Calculated properties

1. non-crystalline Al$_{2}$O$_{3}$ layer over a non-crystalline InGaZn$_{4}$O$_{7}$ underlayer, Zn atom (bonded to 3 O at 1.86 to 1.93 Å; 3.3 Å from the defect's centre; 1.6 Å into the amorphous InGaZn4O7 from the interface) at an O vacancy with 2 N in place of 2 O beside it (charge 0; 1.3 Å into the amorphous Al2O3 from the interface) in a stack: HSE06 ΔSCF (remark: atoms' shifts narrowly missed their lab check; one small model of the interface; includes a wider rearrangement of the stack; atoms move off their sites) change in the same atom's Zn 2p binding energy on introducing the defect 0.36 eV
2. Ru(0001) with a quarter monolayer of atomic oxygen adsorbed at hcp hollows in a (2×2) arrangement, surface Ru atom (bonded to O and 9 Ru, and to C of the adsorbate; 1.0 Å below the adsorbate-free surface's top heavy atom; one of 2 alike) beside intact adsorbed RuCpEt(CO)2, coverage 0.99 per nm²: PBEsol ΔSCF on r2SCAN+rVV10 geometries (remark: its lab check passed, but had no case like this; at best metastable, as a reacted form is lower) Ru 3d5/2 core-level binding energy relative to E$_{F}$ (calibrated against one experimental peak) 280.14 eV, Ru 3d5/2 relative binding energy (substrate line set to zero) 0.14 eV